Computed values

When a C atom (bonded to 2 H and 2 C; one of 2 alike) of intact adsorbed BuNH2 on Ru(0001) surface with a monolayer of hydrogen adsorbed at fcc hollow sites (coverage 0.99 per nm²) is calculated with RPBE ΔSCF on r2SCAN+rVV10 geometries (remark: its lab check passed, but had no case like this; the hole is probably overscreened in this small cell), the C 1s core-electron binding energy (CEBE) from E_F on a scale anchored to one measured line is 284.88 eV.
We ran RPBE ΔSCF on r2SCAN+rVV10 geometries on a C atom (in C6H15InN; bonded to 2 H and 2 C) of reacted (3-dimethylaminopropyl)dimethylindium (split into C6H15InN (on Cu) and CH3 (on Cu)) on adsorbate-free Cu (111) facet (coverage 1.14 per nm²) (remark: its lab check passed, but had no case like this; other products may be lower) and found that its C 1s core-electron binding energy (CEBE) from E_F on a scale anchored to one measured line is 284.66 eV.
We ran r2SCAN ΔSCF on r2SCAN+rVV10 geometries on a C atom (in C9H24N3Zr; bonded to 2 H, N and C; C-N 1.45 Å, C-C 1.53 Å; one of 2 alike) of reacted Zr(NEtMe)4 (split into C9H24N3Zr (on O and Si) and C3H8N (on Si)) on dried amorphous SiO2 surface with strained, exposed Si and a free OH density of 1.4 nm⁻² (coverage 0.69 per nm²) (remark: its lab check passed, but had no case like this; one small patch, and a learned potential made the glass; the surface is metastable, as it has a lower form; other products may be lower) and found that its C 1s BE (vs. E_vac of the adsorbate-free surface, one-point calibration to experiment) is 291.18 eV.
We ran PBEsol ΔSCF on r2SCAN+rVV10 geometries on a C atom (bonded to 2 C and 2 Co) of intact adsorbed dicobalt hexacarbonyl tert-butylacetylene on Ir(111), with a quarter layer of O in fcc hollows (2×2) (coverage 0.98 per nm²) (remark: its lab check passed, but had no case like this; at best metastable, as a reacted form is lower) and found that its C 1s core-electron binding energy (CEBE) from E_F on a scale anchored to one measured line is 284.20 eV.
We ran r2SCAN ΔSCF on r2SCAN+rVV10 geometries on a C atom (bonded to 3 H and N; one of 2 alike) of intact adsorbed SiMe3(NMe2) on adsorbate-free Mo (110) facet (coverage 0.89 per nm²) (remark: its lab check passed, but had no case like this; at best metastable, as a reacted form is lower) and found that its C 1s core-electron binding energy (CEBE) from E_F on a scale anchored to one measured line is 285.88 eV.
When a C atom (in C4H12NSi; bonded to 3 H and N; one of 2 alike) of the adsorbed product of the step SiMe2(NMe2)2 → SiMe2(NMe2)* + NMe2* on clean (100)-oriented TiN surface (coverage 0.86 per nm²) is calculated with PBEsol ΔSCF on r2SCAN+rVV10 geometries (remark: its lab check passed, but had no case like this; the product may have lower forms; the hole is probably overscreened in this small cell), the C 1s core-electron binding energy (CEBE) from E_F on a scale anchored to one measured line is 286.29 eV.
When a C atom (in C6H10; bonded to 2 C, and to Si of the surface; one of 2 alike) of reacted 3-hexyne (inserted into a surface Si-Si bond) on H–Si(100)(2×1) with one Si–H bond per dimer atom (coverage 0.85 per nm²) is calculated with PBEsol ΔSCF on r2SCAN+rVV10 geometries (remark: other products may be lower), the C 1s BE (vs. E_vac of the adsorbate-free surface, one-point calibration to experiment) is 288.56 eV.
We ran HSE06 ΔSCF on r2SCAN+rVV10 geometries on a C atom (bonded to 3 H and Al; one of 2 alike) of intact adsorbed AlHMe2 on hydroxylated (0001) surface of α-Al2O3 with a bridging OH density of 15.3 nm⁻² (coverage 0.73 per nm²) (remark: its lab check passed, but had no case like this) and found that its C 1s BE (vs. E_vac of the adsorbate-free surface, one-point calibration to experiment) is 287.62 eV.
When a C atom (in C5H7O2; bonded to O and 2 C; one of 2 alike) of reacted acetylacetone (enol) (split into C5H7O2 (on In) and H (on O)) on bare (111) slab of bixbyite-phase In2O3 (coverage 0.56 per nm²) is calculated with r2SCAN ΔSCF on r2SCAN+rVV10 geometries (remark: other products may be lower; less sure, as electrons probably drifted into a level that the hole pulls down), the C 1s BE (vs. E_vac of the adsorbate-free surface, one-point calibration to experiment) is 292.25 eV.
We ran r2SCAN ΔSCF on r2SCAN+rVV10 geometries on a C atom (in C9H24N3Zr; bonded to 3 H and C; one of 3 alike) of the adsorbed product of the step O-H* + Zr(NEtMe)4 → O-Zr(NEtMe)3* + HNEtMe on monoclinic ZrO2(-111) hydroxylated to 4.5 bridged OH groups/nm² (coverage 0.75 per nm²) (remark: its lab check passed, but had no case like this; the product may have lower forms) and found that its C 1s BE (vs. E_vac of the adsorbate-free surface, one-point calibration to experiment) is 289.24 eV.
When a C atom (in C2H5S; bonded to 3 H and C) of the adsorbed product of the step EtSH → SEt* + H* (EtSH dissociates at a bond to H) on bare Co(0001) (coverage 1.19 per nm²) is calculated with RPBE ΔSCF on r2SCAN+rVV10 geometries (remark: its lab check passed, but had no case like this; the product may have lower forms; the hole is probably overscreened in this small cell), the C 1s core-electron binding energy (CEBE) from E_F on a scale anchored to one measured line is 284.85 eV.
When a C atom (in C3H9Si; bonded to 3 H and Si) of reacted SiMe3Cl (split into C3H9Si (on W) and Cl (on W)) on bare W(110) (coverage 0.88 per nm²) is calculated with r2SCAN ΔSCF on r2SCAN+rVV10 geometries (remark: its lab check passed, but had no case like this; other products may be lower), the C 1s core-electron binding energy (CEBE) from E_F on a scale anchored to one measured line is 283.74 eV.
When a C atom (in C6H18HfN3; bonded to 3 H and N; one of 6 alike) of the adsorbed product of the step O-H* + Hf(NMe2)4 → O-Hf(NMe2)3* + HNMe2 on 4H-SiC(0001), with one OH on each top Si atom (coverage 1.02 per nm²) is calculated with HSE06 ΔSCF on r2SCAN+rVV10 geometries (remark: its lab check passed, but had no case like this; an idealized termination; the product may have lower forms), the C 1s BE (vs. E_vac of the adsorbate-free surface, one-point calibration to experiment) is 290.03 eV and the C 1s binding energy shift relative to the substrate peak is 2.18 eV.
When a C atom (bonded to 3 H and C; one of 3 alike) of intact adsorbed tBuNH2 on clean (110)-oriented RuAl surface (coverage 1.00 per nm²) is calculated with PBEsol ΔSCF on r2SCAN+rVV10 geometries (remark: its lab check passed, but had no case like this), the C 1s core-electron binding energy (CEBE) from E_F on a scale anchored to one measured line is 284.70 eV.
When a C atom (in C5H7O2; bonded to 3 H and C; one of 2 alike) of reacted acetylacetone (enol) (split into C5H7O2 (on N and Si) and H (on N)) on bare (0001)-oriented β-Si3N4 surface (coverage 0.67 per nm²) is calculated with r2SCAN ΔSCF on r2SCAN+rVV10 geometries (remark: its lab check passed, but had no case like this; the surface is metastable, as it has a lower form; other products may be lower), the C 1s BE (vs. E_vac of the adsorbate-free surface, one-point calibration to experiment) is 290.08 eV.
We ran RPBE ΔSCF on r2SCAN+rVV10 geometries on a C atom (in C4H10AlO; bonded to H, O and 2 C) of reacted AlMe2(OiPr) (split into C4H10AlO (on Ni and Si) and CH3 (on Si)) on bare NiSi(010), in the setting Pnma, whose b is the shortest axis (coverage 0.44 per nm²) (remark: its lab check passed, but had no case like this; the thin slab distorts; the surface is metastable, as it has a lower form; other products may be lower) and found that its C 1s core-electron binding energy (CEBE) from E_F on a scale anchored to one measured line is 286.75 eV.
We ran PBEsol ΔSCF on r2SCAN+rVV10 geometries on a C atom (in C8H21N2Si; bonded to 3 H and C; one of 6 alike) of reacted SiH2(NHtBu)2 (split into C8H21N2Si (on Si and Ti) and H (on Si)) on TiSi2(001) (Strukturbericht C54, clean surface) (coverage 0.64 per nm²) (remark: its lab check passed, but had no case like this; the thin slab distorts; the surface is metastable, as it has a lower form; other products may be lower; the hole is probably overscreened in this small cell) and found that its C 1s core-electron binding energy (CEBE) from E_F on a scale anchored to one measured line is 285.22 eV.
We ran PBEsol ΔSCF on r2SCAN+rVV10 geometries on a C atom (bonded to H and 2 C, and to Hf of the surface) of intact adsorbed acetylacetone (enol) on pristine monoclinic HfO2(-111) (coverage 0.76 per nm²) (remark: its lab check passed, but had no case like this; at best metastable, as a reacted form is lower) and found that its C 1s BE (vs. E_vac of the adsorbate-free surface, one-point calibration to experiment) is 289.48 eV.
When a C atom (in C5H7O2; bonded to H and 2 C) of reacted acetylacetone (enol) (split into C5H7O2 (on Al and N) and H (on N)) on clean (10-10)-oriented AlN surface (coverage 1.08 per nm²) is calculated with PBEsol ΔSCF on r2SCAN+rVV10 geometries (remark: its lab check passed, but had no case like this; other products may be lower), the C 1s BE (vs. E_vac of the adsorbate-free surface, one-point calibration to experiment) is 288.28 eV.
When a C atom (in C6H17N2OZr; bonded to 3 H and N; one of 2 alike) of the adsorbed product of the step O-Zr(NEtMe)3* + H2O → O-Zr(NEtMe)2(OH)* + HNEtMe (earlier: Zr(NEtMe)4 binds at O-H and loses NEtMe as HNEtMe) on non-crystalline InGaZnO4 carrying 6.9 OH per nm² of surface (coverage 0.86 per nm²) is calculated with PBEsol ΔSCF on r2SCAN+rVV10 geometries (remark: its lab check passed, but had no case like this; one small patch, and a learned potential made the glass; the surface is metastable, as it has a lower form; the product may have lower forms), the C 1s BE (vs. E_vac of the adsorbate-free surface, one-point calibration to experiment) is 290.36 eV.
We ran RPBE ΔSCF on r2SCAN+rVV10 geometries on a C atom (bonded to H and 2 C) of gaseous 2,4-dimethyl-1,3-pentadiene (Hdmpd) (isolated molecule) and found that its vacuum-referenced C 1s core-level binding energy calibrated against one experimental peak is 289.71 eV and its C 1s core-level shift with respect to C bound to 4 H atoms in gaseous CH4 is -1.13 eV.
When a C atom (in C9H24HfN3; bonded to 3 H and C; C-C 1.52 Å) of the adsorbed product of the step Hf(NEtMe)4 → Hf(NEtMe)3* + NEtMe* on adsorbate-free Ge(100) with buckled Ge-Ge dimers in a p(2×2) arrangement (coverage 0.78 per nm²) is calculated with PBEsol ΔSCF on r2SCAN+rVV10 geometries (remark: its lab check passed, but had no case like this; the product may have lower forms), the C 1s BE (vs. E_vac of the adsorbate-free surface, one-point calibration to experiment) is 290.37 eV.
When a C atom (bonded to 3 H and Si; one of 2 alike) of gaseous dimethoxydimethylsilane (SiMe2(OMe)2) (isolated molecule) is calculated with RPBE ΔSCF on r2SCAN+rVV10 geometries, the vacuum-referenced C 1s core-level binding energy calibrated against one experimental peak is 289.89 eV and the C 1s core-level shift with respect to C bound to 4 H atoms in gaseous CH4 is -0.95 eV.
We ran HSE06 ΔSCF on r2SCAN+rVV10 geometries on a C atom (bonded to 3 H and C; one of 2 alike) of intact adsorbed acetylacetone (enol) on clean (110)-oriented InP surface (coverage 0.68 per nm²) (remark: its lab check passed, but had no case like this) and found that its C 1s BE (vs. E_vac of the adsorbate-free surface, one-point calibration to experiment) is 290.49 eV.